freestanding Hf0.5Zr0.5O2 membrane with (110) faces and 3 cation layers, derived from the tetragonal P42/nmc polymorph, indexing cell: 3.6 × 3.6 × 5.2 Å, cation order: alternating Hf/Zr planes, adsorbates: none by r²SCAN+rVV10 (remark: not checked against measurements; the film left that phase as it relaxed, and what it became depends on the search) => spacing between cation layers 1 and 2 (counted from the surface, mean of both faces) 2.717 Å
freestanding HfO2 membrane with (111) faces and 8 cation layers, derived from the polar oIII polymorph (Pca2_1), polar axis along c, in-plane lattice parameters relaxed, areas refer to the as-cut cell, clean surfaces by r²SCAN+rVV10 (remark: not checked against measurements) => spacing between cation layers 1 and 2 (counted from the polarization's positive face) 2.962 Å, spacing between cation layers 2 and 3 (counted from the polarization's positive face) 2.975 Å, spacing between cation layers 3 and 4 (counted from the polarization's positive face) 2.976 Å, spacing between cation layers 4 and 5 (counted from the polarization's positive face) 2.976 Å, spacing between cation layers 5 and 6 (counted from the polarization's positive face) 2.975 Å, spacing between cation layers 6 and 7 (counted from the polarization's positive face) 2.976 Å
freestanding ZrO2 membrane with (110) faces and 8 cation layers, derived from the tetragonal P42/nmc polymorph, orientation given for a 3.6 × 3.6 × 5.2 Å bulk cell, uncapped film at its equilibrium in-plane lattice constants, areas referred to the as-cut film by r²SCAN+rVV10 (remark: not checked against measurements) => spacing between cation layers 1 and 2 (counted from the surface, mean of both faces) 2.635 Å, spacing between cation layers 2 and 3 (counted from the surface, mean of both faces) 2.591 Å, spacing between cation layers 3 and 4 (counted from the surface, mean of both faces) 2.570 Å, spacing between cation layers 4 and 5 (counted from the surface, mean of both faces) 2.565 Å